Al4CS4 (space group Cmc21)
functional: DFT-HSE06
formation energy from the elements: -0.88 eV atom⁻¹

AlIn3Se10 (space group P1)
functional: rev-vdW-DF2
formation energy from the elements: -0.39 eV atom⁻¹

Zr3MoZn2 (space group Cmmm)
functional: DFT-PBEsol
formation energy from the elements: -0.22 eV atom⁻¹

PdAu4 (space group I4/m)
functional: DFT-PBEsol
formation energy from the elements: -0.06 eV atom⁻¹

Hf3 In6 Rh4 Sc3 (space group Amm2)
functional: DFT-r2SCAN
formation energy from the elements: -0.71 eV atom⁻¹

CsRbLiSb (space group P21/m)
functional: DFT-PBEsol
formation energy from the elements: -0.47 eV atom⁻¹

Nb4 Sn2 V1 (space group R-3m)
functional: DFT-PBEsol
formation energy from the elements: -0.10 eV atom⁻¹

Mg1 Pd4 Pt4 (space group I4/mmm)
functional: MACE-MPA-0 (machine-learned potential)
formation energy from the elements: -0.26 eV atom⁻¹

Fe2Ga3 (space group P-3m1)
functional: DFT-HSE06
remark: doubtful: it includes the strain energy of another functional's geometry
formation energy from the elements: -0.07 eV atom⁻¹

Al2 Ca3 Tl4 (space group C2/m)
functional: BEEF-vdW
remark: doubtful: it includes the strain energy of another functional's geometry
formation energy from the elements: -0.15 eV atom⁻¹

Cu4 Y3 Zn2 (space group C2/m)
functional: r2SCAN+rVV10
remark: doubtful: it includes the strain energy of another functional's geometry
formation energy from the elements: -0.30 eV atom⁻¹

CoFe (space group Pm-3m)
functional: PET-OMat-S (machine-learned potential)
formation energy from the elements: -0.06 eV atom⁻¹

As2 Bi3 P2 Sb1 Sc8 (space group C2/m)
functional: PET-OMat-S (machine-learned potential)
formation energy from the elements: -1.02 eV atom⁻¹

Mg1 O6 Ta1 V1 (space group Cm)
functional: DFT-HSE06
remark: doubtful: it includes the strain energy of another functional's geometry
formation energy from the elements: -2.71 eV atom⁻¹

Bi1 Sb1 Sc2 Te6 (space group Cm)
functional: rev-vdW-DF2
formation energy from the elements: -0.69 eV atom⁻¹

Cd5 Hg2 Mg1 Se8 (space group Cm)
functional: WC
remark: doubtful: it includes the strain energy of another functional's geometry
formation energy from the elements: -0.58 eV atom⁻¹

TaNbMoP3 (space group Cm)
functional: PET-OMat-S (machine-learned potential)
formation energy from the elements: -0.84 eV atom⁻¹

Ti4VPd3 (space group P4/mmm)
functional: GAM
remark: doubtful: it includes the strain energy of another functional's geometry
formation energy from the elements: -0.26 eV atom⁻¹

Bi1 S3 Sc4 (space group Pmmm)
functional: PET-OMat-S (machine-learned potential)
formation energy from the elements: -1.46 eV atom⁻¹

In2 Ni1 Pd1 (space group Fm-3m)
functional: TM
remark: doubtful: it includes the strain energy of another functional's geometry
formation energy from the elements: -0.35 eV atom⁻¹

NiTa2S6 (space group C2/m), sheet, 1 layer
functional: r2SCAN+D3(BJ)
formation energy from the elements: -0.98 eV atom⁻¹

ordered W$_{0.5}$Mo$_{0.5}$O$_{3}$ (space group Pm), free-standing 2D crystal, layer count 1
functional: DFT-PBEsol
remark: doubtful: it includes the strain energy of another functional's geometry
formation energy from the elements: -2.02 eV atom⁻¹

Cu7 Ni3 (space group C2/m)
functional: OFR2
remark: doubtful: it includes the strain energy of another functional's geometry
formation energy from the elements: 0.02 eV atom⁻¹

Ru2CoAg (space group P3m1)
functional: MACE-MPA-0 (machine-learned potential)
formation energy from the elements: 0.29 eV atom⁻¹

Hf1 S2 Sn1 Te2 (space group P2/m), free-standing 2D crystal, layer count 1
functional: HSE06+D3(BJ)
remark: doubtful: it includes the strain energy of another functional's geometry
formation energy from the elements: -0.63 eV atom⁻¹

In8 Pt6 Si1 (space group R-3)
functional: DFT (LDA)
remark: doubtful: it includes the strain energy of another functional's geometry
formation energy from the elements: -0.49 eV atom⁻¹

Ag3 K1 S1 Se3 Zr1 (space group R3m)
functional: DFT-r2SCAN
formation energy from the elements: -0.88 eV atom⁻¹

O5 Pb1 Ti2 (space group Pmmn)
functional: WC
remark: doubtful: it includes the strain energy of another functional's geometry
formation energy from the elements: -2.72 eV atom⁻¹

Al2 In1 N5 Sc2 (space group Imm2)
functional: r2SCAN+D3(BJ)-ATM
remark: doubtful: it includes the strain energy of another functional's geometry
formation energy from the elements: -1.37 eV atom⁻¹

La2 Mg1 Y1 (space group P4mm)
functional: r2SCAN+D3(BJ)
formation energy from the elements: -0.04 eV atom⁻¹

Sc3 Y2 (space group I4/mmm)
functional: PET-OMAD-S (machine-learned potential)
formation energy from the elements: 0.06 eV atom⁻¹

Ca1 N1 O2 Ta1 (space group Pmc2$_{1}$)
functional: MACE-MPA-0 (machine-learned potential)
formation energy from the elements: -2.52 eV atom⁻¹